Within r2SCAN, BaSn2Te3 (space group C2/c) is found to have a volume of 41.2 Å³/atom.